When tetragonal Cu12NbTi2 [#87] is calculated with r²SCAN, the near-Fermi-level density of states (DOS, window half-width ≈ 0.4 eV) is 0.544 states/eV per atom.

We ran PET-OMAD-S+D3(BJ) (machine-learned potential) on trigonal SnHf2S5Se [#156] and found that its mean atomic volume is 21 Å3/atom.

We ran optB88-vdW on Mg6SnSiNF [F-43m] (-2.4% uniaxial strain along [111]) and found that its E_strained − E_unstrained is 3.595 meV atom⁻¹ and its uniaxial stress σ (positive in tension) is -2.532 GPa.

We ran PBEsol on hexagonal Bi [#194] and found that its ρ is 11.56 g/cm3, its mean nearest-neighbor separation is 3.469 angstrom, its unit cell dimension a is 3.469 angstrom, its lattice parameter c is 5.758 angstrom and its smallest separation between any bismuth atom and another atom is 3.469 angstrom. Experimentally, Bi (R-3m) has a density of 9.78 g/cm³ (printed as specific gravity).

We ran r²SCAN on Al5Te6 [C2/m] (on the lattice of In5Te6) and found that its calculated energy gap is 0.0 eV.

We ran SevenNet-0 (machine-learned potential) on tetragonal CuZn3Ir4V4 [#107] and found that its isotropic shear modulus μ (Hill approximation) is 42.20 GPa, its polycrystalline Young's modulus (Hill) is 118.1 GPa, its second-order elastic constant C11 is 280.6 GPa, its second-order elastic constant C12 is 92.92 GPa, its second-order elastic constant C13 is 214.5 GPa and its second-order elastic constant C33 is 324.2 GPa.

When C6H11AuCl2S3 [P212121] (-1% uniaxial strain along [001]) is calculated with BEEF-vdW, the hole eff. mass (directional harmonic avg.) is 4.878 mₑ.

We ran PBEsol on rhombohedral NiPbC2O6 [#166] (5 GPa) (remark: doubtful) and found that its average electron effective mass is 1.64 mₑ.

When CsNa5As2 [Immm] is calculated with HSE06, the calculated lowest direct bandgap is 0.494 eV.

We ran MN12-SX on L12 FeNi3 and found that its magnetization M is 1.4 μ_B/atom. When it is measured, the saturation moment per atom is 1.22 μB (single crystal, 300 K, atomically ordered, volume magnetization).

When IrGa4Al [I4/mcm] is calculated with WC (remark: doubtful: the result may owe much to the strain of another method's geometry), the near-Fermi-level density of states (DOS, window half-width ≈ 0.4 eV) is 0.359 states/eV per atom.

We ran PBEsol on triclinic ordered CuIn0.5Al0.5S1.5Te0.25Se0.25 [#1] (1.5 GPa) and found that its average electron effective mass is 0.13 mₑ.